Cl on N's site in a stack of amorphous HfO$_{2}$ between TiN(001) electrodes, in the electrode's outer plane at interface 1, at a site bonded to 5 Ti, 8.6×10¹³ per cm² by r2SCAN meta-GGA (remark: one site in one model; not checked against measurements) -> defect formation energy at the electrode Fermi level, referenced to Cl$_{2}$ and N$_{2}$ molecules 1.73 eV
interstitial chlorine in an amorphous HfO$_{2}$–amorphous SiO$_{2}$ dielectric stack between TiN(001) electrodes, O-rich by 1.7 atoms per nm², 2.3 Å from the electrode's outer plane at interface 1 (with the amorphous HfO2), 8.6×10¹³ per cm² by r2SCAN meta-GGA (remark: one site in one model; the defect moves or rebonds away from this site; includes a wider rearrangement of the stack; not checked against measurements) -> formation energy at the metal gate Fermi level, chemical potential from Cl$_{2}$ molecules -2.36 eV
Si-substituted Al site in an a-Al$_{2}$O$_{3}$ stack with Mo(110) electrodes on both sides and 6.2 more O per square nanometre, 9.3 Å from the electrode's outer plane at interface 2, in the amorphous Al2O3, at a site bonded to 4 O, 8.9×10¹³ per cm² by r2SCAN meta-GGA (remark: one site in one model; a lone defect's would differ; not checked against measurements) -> formation energy at the electrode's Fermi level (against Si and fcc Al) 1.81 eV
Al on Hf's site in a stack of monoclinic HfO$_{2}$(010) between Mo(110) electrodes, 8.2 Å from the electrode's outer plane at interface 1, in the monoclinic HfO2, at a site bonded to 7 O, 9.4×10¹³ per cm² by HSE06 hybrid DFT (remark: one site in one model; a hybrid's energy for a metal is a doubtful reference; not checked against measurements) -> formation energy with E$_{F}$ pinned to the electrode's Fermi level, against fcc Al and hcp Hf 2.30 eV